Formula & System & Functional & Remark & Result \\
\hline
baddeleyite (ZrO$_2$) & F replacing O adjacent to Nb replacing Zr, lowest-energy structure taken separately for each charge & HSE06 & the supercell may bias an open shell's anisotropy; not checked against measurements & ΔE^f (q = +1, E$_F$ = E$_v$, hydrostatic, ΔV/V$_0$ = -1.5%) -35 meV; ΔE^f (q = +1, E$_F$ = E$_v$, hydrostatic, ΔV/V$_0$ = +1.5%) 22 meV; change in defect formation energy at -2% biaxial strain in the (001) plane for charge state +1, with the Fermi level at the VBM -152 meV; change in defect formation energy at +2% biaxial strain in the (001) plane for charge state +1, with the Fermi level at the VBM 59 meV; strain-induced shift in formation energy for charge state q = +1 with E$_F$ at the valence band maximum, uniaxial stress along [100], ε = -1% -29 meV; strain-induced shift in formation energy for charge state q = +1 with E$_F$ at the valence band maximum, uniaxial stress along [100], ε = +1% 25 meV \\
W/o-ZrO$_2$/W stack in short circuit ((001)-oriented Pca2_1 film, (110)-oriented metal) & 8 cation planes thick, bcc W strained to fit the film, abrupt single-domain model, polarization counted from cubic fluorite, with 1 O removed for each outermost cation at its top interface & TASK on r²SCAN+rVV10 geometries & not checked against measurements & interface-averaged electron Schottky barrier in the up-polarized state minus that in the down-polarized state -0.79 eV \\
gaseous SbFCl2 & name: dichlorofluoroantimony & binary-encounter-Bethe (BEB) theory on G0W0 levels//ωB97X-D3(BJ) & this method missed its lab check & maximum total electron-impact ionization cross section 11.6 Å² \\
the reaction Al(CH3CH(CH2)CH3)Cl* → Al(CH3CH(CH2)CH3)* + Cl* on Al/Cu-terminated θ-CuAl2(101) & - & harmonic transition-state theory on optB88-vdW//rev-vdW-DF2 & the same calculation in rev-vdW-DF2 missed its lab check on barriers & base-10 logarithm of the forward reaction rate constant in s⁻¹ at 200 °C 8.8; base-10 logarithm of the forward reaction rate constant in s⁻¹ at 300 °C 9.5; base-10 logarithm of the forward reaction rate constant in s⁻¹ at 400 °C 10.0; lg(k$_{rev}$/s⁻¹) at 300 °C, site-normalised, unit coverages 10.6 \\